Computed values

At the r2SCAN level, the P_As defect in MoAs (P3m1) (1 in 18) shows a density of electronic states g(E) within roughly 0.4 eV on either side of the Fermi level of 0.449 states/eV per atom. According to HSE06, VTaCSi (P-3m1) has a density of electronic states g(E) within roughly 0.4 eV on either side of the Fermi level of 0.298 states/eV per atom. According to HISS, the neutral V_Mg defect in BaMg2AuZn (I4mm) (25-atom cell) has a density of electronic states g(E) within roughly 0.4 eV on either side of the Fermi level of 0.545 states/eV per atom. At the r2SCAN level, the neutral V_P defect in LaPdGeP (P4/nmm) (32-atom cell) shows a density of electronic states g(E) within roughly 0.4 eV on either side of the Fermi level of 0.479 states/eV per atom. According to BEEF-vdW, the Pb_Bi defect in Ba2Bi (I4/mmm) (1 in 10) (remark: doubtful: the average over energy may be far from the value at the Fermi level itself, and can even change the other way) has a density of electronic states g(E) within roughly 0.4 eV on either side of the Fermi level of 0.534 states/eV per atom. At the r2SCAN level, the Fe_Ir defect (site 2 of 3) in La4Ir3Ga (Pmm2) (1 in 12) shows a density of electronic states g(E) within roughly 0.4 eV on either side of the Fermi level of 0.733 states/eV per atom, a spin polarization ratio near the Fermi energy of -2.73 %, a total spin moment per cell of 2.7 μ_B and a maximum atom-resolved spin moment of 2.734 μ_B. At the N12 level, Zn4InGaMg2 (P-1) shows a density of electronic states g(E) within roughly 0.4 eV on either side of the Fermi level of 0.330 states/eV per atom. According to PBEsol, Ca3MnN4 (Pmn2_1) has a density of electronic states g(E) within roughly 0.4 eV on either side of the Fermi level of 0.330 states/eV per atom, a spin polarization ratio near the Fermi energy of 83.67 % and a maximum atom-resolved spin moment of 0.746 μ_B. At the HSE06+D3(BJ) level, the As_S defect (next to 3 W) in TaWS2Se2 (R3m) (12.5% As) (remark: doubtful: the cells may differ in a second way, such as a distortion that only some of them made, so their differences needn't come from the stated change) shows a density of electronic states g(E) within roughly 0.4 eV on either side of the Fermi level of 0.353 states/eV per atom. According to mBEEF, the neutral V_B defect (4-fold site) in CeNiB4 (I4/mmm) (24-atom cell) has a density of electronic states g(E) within roughly 0.4 eV on either side of the Fermi level of 1.021 states/eV per atom. At the r2SCAN level, Pt substituting for Ag (site 2 of 8) in Ag8CuIn5 (P3m1) (12.5% Pt) shows a density of electronic states g(E) within roughly 0.4 eV on either side of the Fermi level of 0.329 states/eV per atom. At the PBEsol level, Fe3Pt5 (C2/c) shows a density of electronic states g(E) within roughly 0.4 eV on either side of the Fermi level of 0.853 states/eV per atom, a spin polarization ratio near the Fermi energy of -37.55 % and a maximum atom-resolved spin moment of 3.091 μ_B.